## reaction Ru(PhEt)(chd)* + O* → Ru(PhEt)* + cyclo[CH(O)CH2CH2CHCHCH]* on Ru(10-15), PhEt: ethylbenzene, chd: 1,3-cyclohexadiene
harmonic transition-state theory on optB88-vdW//rev-vdW-DF2 results
remark: the same calculation in rev-vdW-DF2 missed its lab check on barriers; a bond is so stretched that an adsorbate may be little more than its pieces; the barrier may be far too high, as the path may not begin at the reactant's lowest pose; the path may not begin at the reactant's pose; DFT didn't follow the whole path
log10 of the forward reaction rate per site in s⁻¹ at unit coverages and 200 °C: -21.6
log10 of the forward reaction rate per site in s⁻¹ at unit coverages and 300 °C: -15.6
log10 of the forward reaction rate per site in s⁻¹ at unit coverages and 400 °C: -11.4

## the reaction MoO((CH3)3CN)* → MoO* + (CH3)3CN* on Mo(111)
harmonic transition-state theory on RPBE//rev-vdW-DF2 results
log10(kf/s⁻¹) at 200 °C: 0.6
log10(kf/s⁻¹) at 300 °C: 2.7
log10(kf/s⁻¹) at 400 °C: 4.2
lg(k_rev/s⁻¹) at 300 °C, site-normalised, unit coverages: 8.4

## cyclo[CH(SiH2)CHCHCHCH](a) → Cp(a) + SiH2(a) step on a NiSi(111) slab with mixed Ni–Si termination
harmonic transition-state theory on RPBE//rev-vdW-DF2 results
remark: further bonds break past the saddle
log10(kf/s⁻¹) at 200 °C: 10.1
log10(kf/s⁻¹) at 300 °C: 10.7
log10(kf/s⁻¹) at 400 °C: 11.1
lg(k_rev/s⁻¹) at 300 °C, site-normalised, unit coverages: 5.8

## the reaction N2* → 2 N* on Rh(111) precovered with 6.0 N per nm², 1.01 nm² cell
harmonic transition-state theory on rev-vdW-DF2 results
remark: this method missed its lab check on clean surfaces' barriers; the layer has a lower arrangement that the search missed
log10(kf/s⁻¹) at 200 °C: -20.1
log10(kf/s⁻¹) at 300 °C: -14.6
log10(kf/s⁻¹) at 400 °C: -10.7
log10 of the reactive sticking coefficient at 300 °C, neglecting site blocking by the layer: -25.2

## the reaction CHNH2* → NH2* + CH* on Si-terminated TaSi2(10-12)
harmonic transition-state theory on rev-vdW-DF2 results
remark: this method missed its lab check on barriers; the surface itself rearranges
log10(kf/s⁻¹) at 200 °C: 3.7
log10(kf/s⁻¹) at 300 °C: 5.4
log10(kf/s⁻¹) at 400 °C: 6.6

## the reaction SiFN(CH3)2* → SiN(CH3)2* + F* on Si-terminated NbSi2(10-12)
harmonic transition-state theory on rev-vdW-DF2 results
remark: this method missed its lab check on barriers
log10(kf/s⁻¹) at 200 °C: 4.4
log10(kf/s⁻¹) at 300 °C: 6.1
log10(kf/s⁻¹) at 400 °C: 7.3
lg(k_rev/s⁻¹) at 300 °C, site-normalised, unit coverages: 5.2

## reaction SiH2Cl2* → SiH2Cl* + Cl* on Si-terminated C54-TiSi2(111) precovered with 10.3 Cl per nm², in-plane cell area 1.36 nm²
harmonic transition-state theory on r2SCAN+rVV10//rev-vdW-DF2 results
remark: the same calculation in rev-vdW-DF2 missed its lab check on clean surfaces' barriers; the surface itself rearranges; the layer rearranges into a lower form than its reference; an adsorbed state may be short-lived; the layer has a lower arrangement that the search missed; counts from the reactant's rearranged layer; may include a further rebuilding of the surface; only an estimate, as no saddle converged
log10(kf/s⁻¹) at 200 °C: -24.9
log10(kf/s⁻¹) at 300 °C: -18.8
log10(kf/s⁻¹) at 400 °C: -14.5
lg(k_rev/s⁻¹) at 300 °C, site-normalised, unit coverages: -16.2

## elementary step CH3CH2CH2* + * → CH3CH2CH* + H* on Al3Ta(110) with Al termination
harmonic transition-state theory on r2SCAN+rVV10//rev-vdW-DF2 results
remark: the same calculation in rev-vdW-DF2 missed its lab check on barriers
log10(kf/s⁻¹) at 200 °C: -2.0
log10(kf/s⁻¹) at 300 °C: 0.6
log10(kf/s⁻¹) at 400 °C: 2.4
lg(k_rev/s⁻¹) at 300 °C, site-normalised, unit coverages: 5.4

## the reaction Al(CH3CH(CH2)CH3)Cl2* → AlCl2* + CH3CH(CH2)CH3* on Al/Ir-terminated IrAl(110)
harmonic transition-state theory on optB88-vdW//rev-vdW-DF2 results
remark: the same calculation in rev-vdW-DF2 missed its lab check on barriers; an earlier saddle may be higher
log10(kf/s⁻¹) at 200 °C: 11.0
log10(kf/s⁻¹) at 300 °C: 11.2
log10(kf/s⁻¹) at 400 °C: 11.4
lg(k_rev/s⁻¹) at 300 °C, site-normalised, unit coverages: 9.6
log10 γ at 300 °C, γ = reaction probability per gas-surface collision: 0.0

## MoONCl3(ad) → MoONCl2(ad) + Cl(ad) on β-Mo2N(001) (Mo/N-terminated)
harmonic transition-state theory on optB88-vdW//rev-vdW-DF2 results
remark: the same calculation in rev-vdW-DF2 missed its lab check on barriers
log10(kf/s⁻¹) at 200 °C: 10.0
log10(kf/s⁻¹) at 300 °C: 10.5
log10(kf/s⁻¹) at 400 °C: 10.9
lg(k_rev/s⁻¹) at 300 °C, site-normalised, unit coverages: -2.3

## elementary step CH3CHCH* + * → CH3CCH* + H* on RuAl(100) with Al termination
harmonic transition-state theory on RPBE//rev-vdW-DF2 results
log10(kf/s⁻¹) at 200 °C: -2.3
log10(kf/s⁻¹) at 300 °C: 0.1
log10(kf/s⁻¹) at 400 °C: 1.8

## reaction NH3* + O* → NH2* + OH* on the Co/Si-terminated CoSi(100) surface
harmonic transition-state theory on optB88-vdW//rev-vdW-DF2 results
remark: the same calculation in rev-vdW-DF2 missed its lab check on barriers; a lower minimum lies just before the saddle
log10 of the forward reaction rate per site in s⁻¹ at unit coverages and 200 °C: 4.6
log10 of the forward reaction rate per site in s⁻¹ at unit coverages and 300 °C: 6.0
log10 of the forward reaction rate per site in s⁻¹ at unit coverages and 400 °C: 7.1

## reaction Ir(EtCp)(cod)* → Ir(cyclo[CCH2CH2CHCHCH2CH2CH])(EtCp)* + H* on Ir(111), cod: 1,5-cyclooctadiene
harmonic transition-state theory on optB88-vdW//rev-vdW-DF2 results
remark: the same calculation in rev-vdW-DF2 missed its lab check on barriers
log10(kf/s⁻¹) at 200 °C: 8.9
log10(kf/s⁻¹) at 300 °C: 9.6
log10(kf/s⁻¹) at 400 °C: 10.1
lg(k_rev/s⁻¹) at 300 °C, site-normalised, unit coverages: -11.2
log10 γ at 300 °C, γ = reaction probability per gas-surface collision: 0.0

## reaction CH3C(O)CHCCH2* → CH3CO* + CH2CCH* on Si-terminated IrSi(011) (axes b < a < c)
harmonic transition-state theory on RPBE//rev-vdW-DF2 results
log10(kf/s⁻¹) at 200 °C: 1.3
log10(kf/s⁻¹) at 300 °C: 3.2
log10(kf/s⁻¹) at 400 °C: 4.5
lg(k_rev/s⁻¹) at 300 °C, site-normalised, unit coverages: 6.8
log10 γ at 300 °C, γ = reaction probability per gas-surface collision: -4.0

## Al(CH3CH(CH2)CH3)F_ads → Al(CH3CH(CH2)CH3)_ads + F_ads on Al3Ti(110) (Al termination)
harmonic transition-state theory on optB88-vdW//rev-vdW-DF2 results
remark: the same calculation in rev-vdW-DF2 missed its lab check on barriers
log10(kf/s⁻¹) at 200 °C: 7.4
log10(kf/s⁻¹) at 300 °C: 8.4
log10(kf/s⁻¹) at 400 °C: 9.1
lg(k_rev/s⁻¹) at 300 °C, site-normalised, unit coverages: 12.1

## decomposition of chemisorbed or physisorbed CH3OH to surface-bound CH2OH and H on Co/Si-terminated CoSi2(110)
harmonic transition-state theory on RPBE//rev-vdW-DF2 results
log10(kf/s⁻¹) at 200 °C: -1.5
log10(kf/s⁻¹) at 300 °C: 0.8
log10(kf/s⁻¹) at 400 °C: 2.5
lg(k_rev/s⁻¹) at 300 °C, site-normalised, unit coverages: 4.0
log10 γ at 300 °C, γ = reaction probability per gas-surface collision: -14.3

## transfer of SiH from adsorbed cyclo[CH(SiH)CHCHCHCH] to the Ni-terminated (100) face of δ-Ni2Si (axis order b < a < c) to leave adsorbed Cp
harmonic transition-state theory on optB88-vdW//rev-vdW-DF2 results
remark: the same calculation in rev-vdW-DF2 missed its lab check on barriers
log10(kf/s⁻¹) at 200 °C: 7.7
log10(kf/s⁻¹) at 300 °C: 8.8
log10(kf/s⁻¹) at 400 °C: 9.6
lg(k_rev/s⁻¹) at 300 °C, site-normalised, unit coverages: 8.2

## Al(N(CH3)2)2(ad) + TiCl4(ad) → Al(N(CH3)2)2Cl(ad) + TiCl3(ad) on γ-TiAl(110) (Al-terminated)
harmonic transition-state theory on r2SCAN+rVV10//rev-vdW-DF2 results
remark: the same calculation in rev-vdW-DF2 missed its lab check on barriers; the energy of spin polarization is rev-vdW-DF2's; the program warned about an electronic state; close to its periodic image, so may depend on the cell's size; a lower minimum lies just before the saddle; the slab's lower magnetic state isn't used
log10 of the forward reaction rate per site in s⁻¹ at unit coverages and 200 °C: 7.5
log10 of the forward reaction rate per site in s⁻¹ at unit coverages and 300 °C: 8.5
log10 of the forward reaction rate per site in s⁻¹ at unit coverages and 400 °C: 9.2

## the reaction SiI3OC(CH3)(CHC(CH3)(O))* → acac* + SiI3* on Ru/Si-terminated CsCl-type RuSi(110), acac: acetylacetonate
harmonic transition-state theory on r2SCAN+rVV10//rev-vdW-DF2 results
remark: the same calculation in rev-vdW-DF2 missed its lab check on barriers; a lower, chelated state may have been missed; it probably has a faster way to split; only an estimate, as no saddle converged
log10(kf/s⁻¹) at 200 °C: 5.6
log10(kf/s⁻¹) at 300 °C: 6.7
log10(kf/s⁻¹) at 400 °C: 7.6

## dissociation step *Al(CH3)Cl2 → *AlCl2 + *CH3 on the (110) facet of W
harmonic transition-state theory on RPBE//rev-vdW-DF2 results
remark: no saddle, as the path falls straight to the products
log10(kf/s⁻¹) at 200 °C: 7.9
log10(kf/s⁻¹) at 300 °C: 8.6
log10(kf/s⁻¹) at 400 °C: 9.1
log10 γ at 300 °C, γ = reaction probability per gas-surface collision: 0.0

## SiFN(CH3)2 dissociation into N(CH3)2 and SiF on the Si-terminated (011) surface of MnP-type RhSi (lattice axes b < a < c)
harmonic transition-state theory on r2SCAN+rVV10//rev-vdW-DF2 results
remark: the same calculation in rev-vdW-DF2 missed its lab check on barriers
log10(kf/s⁻¹) at 200 °C: 6.4
log10(kf/s⁻¹) at 300 °C: 7.7
log10(kf/s⁻¹) at 400 °C: 8.6

## the reaction CH2NH* → CH2N* + H* on Si-terminated Mo3Si(110)
harmonic transition-state theory on rev-vdW-DF2 results
remark: this method missed its lab check on barriers
log10(kf/s⁻¹) at 200 °C: 1.1
log10(kf/s⁻¹) at 300 °C: 3.2
log10(kf/s⁻¹) at 400 °C: 4.8
lg(k_rev/s⁻¹) at 300 °C, site-normalised, unit coverages: 3.8
log10 γ at 300 °C, γ = reaction probability per gas-surface collision: -0.5

## the reaction Ta(NH3)F3* → Ta(NH2)F3* + H* on N-terminated ε-TaN(10-11)
harmonic transition-state theory on r2SCAN+rVV10//rev-vdW-DF2 results
remark: the same calculation in rev-vdW-DF2 missed its lab check on barriers
log10(kf/s⁻¹) at 200 °C: 5.9
log10(kf/s⁻¹) at 300 °C: 7.1
log10(kf/s⁻¹) at 400 °C: 8.0
lg(k_rev/s⁻¹) at 300 °C, site-normalised, unit coverages: -7.8

## the reaction CH2N* → CH2* + N* on Al/Co-terminated CoAl(110)
harmonic transition-state theory on r2SCAN+rVV10//rev-vdW-DF2 results
remark: the same calculation in rev-vdW-DF2 missed its lab check on barriers; the slab's lower magnetic state isn't used
log10(kf/s⁻¹) at 200 °C: -5.7
log10(kf/s⁻¹) at 300 °C: -2.4
log10(kf/s⁻¹) at 400 °C: -0.1
lg(k_rev/s⁻¹) at 300 °C, site-normalised, unit coverages: -3.3

## *CoCl2 + *B → *CoCl + *BCl on Co(0001)
harmonic transition-state theory on RPBE//rev-vdW-DF2 results
remark: the saddle is only one stage's, and another may be higher; a lower path, on which other bonds change too, may exist; DFT didn't follow the whole path
log10 of the forward reaction rate per site in s⁻¹ at unit coverages and 200 °C: 8.3
log10 of the forward reaction rate per site in s⁻¹ at unit coverages and 300 °C: 9.0
log10 of the forward reaction rate per site in s⁻¹ at unit coverages and 400 °C: 9.5
lg(k_rev/s⁻¹) at 300 °C, site-normalised, unit coverages: 1.4

## the reaction CO2* → CO* + O* on Si-terminated PtSi(011) (axes b < a < c)
harmonic transition-state theory on r2SCAN+rVV10//rev-vdW-DF2 results
remark: the same calculation in rev-vdW-DF2 missed its lab check on barriers
log10(kf/s⁻¹) at 200 °C: 10.1
log10(kf/s⁻¹) at 300 °C: 10.8
log10(kf/s⁻¹) at 400 °C: 11.2
log10 γ at 300 °C, γ = reaction probability per gas-surface collision: -0.1

## CCN_ads → C2_ads + N_ads on aluminum-terminated theta-phase CuAl2(001)
harmonic transition-state theory on optB88-vdW//rev-vdW-DF2 results
remark: the same calculation in rev-vdW-DF2 missed its lab check on barriers
log10(kf/s⁻¹) at 200 °C: -5.2
log10(kf/s⁻¹) at 300 °C: -2.0
log10(kf/s⁻¹) at 400 °C: 0.2
lg(k_rev/s⁻¹) at 300 °C, site-normalised, unit coverages: -4.2

## the reaction Hf(N(CH3)2)(Cp)* → Hf(Cp)* + N(CH3)2* on Si-terminated HfSi(210) (axes b < c < a)
harmonic transition-state theory on RPBE//rev-vdW-DF2 results
log10(kf/s⁻¹) at 200 °C: -1.5
log10(kf/s⁻¹) at 300 °C: 1.1
log10(kf/s⁻¹) at 400 °C: 3.0
lg(k_rev/s⁻¹) at 300 °C, site-normalised, unit coverages: 6.1

## the reaction SiH4* → SiH3* + H* on Si-terminated hexagonal MoSi2(10-11)
harmonic transition-state theory on RPBE//rev-vdW-DF2 results
remark: the saddle is mainly another motion than the bond's breaking; the reactant is unbound in this method, so this means little
log10(kf/s⁻¹) at 200 °C: 7.6
log10(kf/s⁻¹) at 300 °C: 8.3
log10(kf/s⁻¹) at 400 °C: 8.8

## the reaction SiH3N(CH3)2* → SiH2N(CH3)2* + H* on Si-terminated Mo5Si3(110)
harmonic transition-state theory on optB88-vdW//rev-vdW-DF2 results
remark: the same calculation in rev-vdW-DF2 missed its lab check on barriers; no saddle was found on the path
log10(kf/s⁻¹) at 200 °C: 13.0
log10(kf/s⁻¹) at 300 °C: 13.1
log10(kf/s⁻¹) at 400 °C: 13.1
lg(k_rev/s⁻¹) at 300 °C, site-normalised, unit coverages: 6.8
log10 γ at 300 °C, γ = reaction probability per gas-surface collision: 0.0

## reaction Ti(HN(CH3)2)(N(CH3)2)2(NH2)(Cp)* → Ti(N(CH3)2)2(NH2)(Cp)* + HN(CH3)2* on N/Ti-terminated TiN(100)
harmonic transition-state theory on optB88-vdW//rev-vdW-DF2 results
remark: the same calculation in rev-vdW-DF2 missed its lab check on barriers
log10(kf/s⁻¹) at 200 °C: 13.0
log10(kf/s⁻¹) at 300 °C: 13.0
log10(kf/s⁻¹) at 400 °C: 13.0
lg(k_rev/s⁻¹) at 300 °C, site-normalised, unit coverages: -3.0

## reaction NiCp(NO)* → Ni(NO)* + (Cp)* on Si-terminated NiSi2(111)
harmonic transition-state theory on r2SCAN+rVV10//rev-vdW-DF2 results
remark: the same calculation in rev-vdW-DF2 missed its lab check on barriers
log10(kf/s⁻¹) at 200 °C: 9.4
log10(kf/s⁻¹) at 300 °C: 10.1
log10(kf/s⁻¹) at 400 °C: 10.6
lg(k_rev/s⁻¹) at 300 °C, site-normalised, unit coverages: 9.4
log10 γ at 300 °C, γ = reaction probability per gas-surface collision: 0.0